First-principles data

Task: estimate the PBEsol result for t-hafnium dioxide (+2% isotropic strain within the (110) plane) (remark: doubtful).
Answer: E(ε) − E(0) 10.81 meV per atom